DFT results

formula & space group & system & method & remark & result \\
\hline
copper (Cu) & Fm$\bar{3}$m & Al-P complex formed by replacing two Cu atoms with one Al and one P, supercell with 108 lattice sites & PBEsol on rescaled r2SCAN geometries & the same calculation in r2SCAN missed its lab check on indium's pairs in Cu and Ag; may not be converged with the k-mesh & binding energy of the lowest-energy configuration found (positive = attractive) -0.007 eV \\
Cr single atom on free-standing 1L 1T-PtSe$_{2}$ with one V_Pt & - & - & rev-vdW-DF2 on r2SCAN+rVV10 geometries & the same calculation in r2SCAN+rVV10 missed its lab check; may not be converged; the atom pulls one of the sheet's from its place; a much deeper state that heals the lattice may be missing & binding energy at the global-minimum site with respect to the free atom, positive if bound 6.90 eV; relative energy of the deepest site (zero: adatom on pristine sheet) -5.27 eV \\
single Ta atom on freestanding pristine monolayer 1H-MoSe$_{2}$ & - & - & rev-vdW-DF2 on r2SCAN+rVV10 geometries & the same calculation in r2SCAN+rVV10 missed its lab check; a lower state that displaces an atom of the sheet isn't counted & binding energy at the global-minimum site with respect to the free atom, positive if bound 4.04 eV \\
one Ag atom on freestanding single-layer h-BN with an isolated B monovacancy & - & - & RPBE on r2SCAN+rVV10 geometries & the same calculation in r2SCAN+rVV10 missed its lab check & binding energy at the global-minimum site with respect to the free atom, positive if bound 3.00 eV; saddle-point energy for permeation relative to the free atom -1.70 eV; relative energy of the deepest site (zero: adatom on pristine sheet) -3.22 eV; relative energy of the pass-through transition state (zero: adatom on pristine sheet) -1.93 eV \\